Computed values

| Crystal | Symmetry | Functional | Result | expt. |
|---|---|---|---|---|
| Ta₈CoTe | C2/m | r²SCAN+rVV10 | calculated energy gap 0.0 eV | - |
| CoMnF₆ | R3̄ | r2SCAN | largest site-resolved magnetic moment 2.69 Bohr magnetons; Js 0.00 T; energy of the lowest non-ferromagnetic order relative to the ferromagnetic state -21 meV per magnetic atom | - |
| KBF₄ | Cmcm | r²SCAN0 | enthalpy of formation -3.3 eV atom⁻¹ | KBF4 (Pnma): formation enthalpy = -1881.5 kJ/mol (298 K) |
| RbTiH4 | P-4m2 | r2SCAN | volume per atom 14 Å3/atom | - |
| Cl₈O₇ | P1 | r²SCAN+D4 | calculated energy gap 1.2 eV | - |
| MgCu4Sn-type GdMgNi₄ | - | r2SCAN | magnetic moment per atom 1.1 μB/atom | - |
| CsLiCl₂ | P4/nmm | PBE | calculated energy gap 5.0 eV | - |
| AgCu(CN)₂ | R3̄m | HSE06 | calculated energy gap 3.9 eV | - |